Q: What does PBEsol give for the band of the rock of CH3 bonded to N (mixed with the antisymmetric deformation of CH3 bonded to N; the 2nd highest in wavenumber of 4 such; one mode per cell) at the reacting site after the step O-SiMe3* + SiH(NMe2)3 → O-SiH(NMe2)2* + SiMe3(NMe2) (earlier: SiMe3(NMe2) binds at O-H and loses NMe2 as HNMe2) on SiO2(101) (α-cristobalite, 4.9 single silanols/nm²) (1.6 nm² cell) (remark: not checked against measurements; the product may have lower forms; rough, from few k-points)?
A: The absolute IR intensity A per cell (E ∥ surface, both directions summed) is 1.8 km/mol.